Calculated properties

1. bare RuAl(110) surface, Br atom (bonded to Ti, and to Ru of the surface; one of 4 alike) of intact adsorbed TiBr4, 1.00 nm⁻² coverage: r2SCAN on r2SCAN+rVV10 geometries (remark: partly dissociated, with a bond stretched by over 18%; at best metastable, as a reacted form is lower) ground-state QTAIM charge of Br -0.53 e, Bader charge on core-ionised Br, counting the hole's positive charge 0.00 e, adsorbate Bader electron gain in the core-hole state (overstates charge transfer) 0.62, initial-state Br 3d5/2 CLS range over like atoms (max − min) 0.30 eV
2. bare Cu(111) surface, Br atom (bonded to 3 Cu of the surface; one of 2 alike) of reacted Br2 (split into 2 × Br (on Cu)), 1.14 nm⁻² coverage: r2SCAN on r2SCAN+rVV10 geometries (remark: other products may be lower) ground-state QTAIM charge of Br -0.44 e, Bader charge on core-ionised Br, counting the hole's positive charge 0.03 e, adsorbate Bader electron gain in the core-hole state (overstates charge transfer) 0.57